Computed values

formula	symmetry	case	theory	remark	result
VHfO4	P-421m	-	DFT (PBEsol)	-	magnetic moment 0.17 μ_B/atom
AlPtW3Nb3	R3	-	SCAN	doubtful: it includes the strain energy of another functional's geometry	heat of formation -0.23 eV/atom
RuPbP2	R3m	at 2 GPa	PET-OMat-S (machine-learned potential)	-	V/N 22.5 Å³ per atom
GeSiO4	P21/c	[001] axis strained uniaxially by +0.75%	DFT (r2SCAN)	-	electron effective mass 0.38 m_0